At the r2SCAN meta-GGA level, Y4Ir3Au [P4/mmm] shows a CIELAB lightness L* of 72, a CIE a* of 7, a b* of 8 and a C* (CIELAB color) of 11.

According to r2SCAN meta-GGA, IrKO6Ru [P312, #149] has a Ru magnetic moment of 1.16 μB, an Ir magnetic moment of -0.84 μB and an O magnetic moment of -0.05 μB.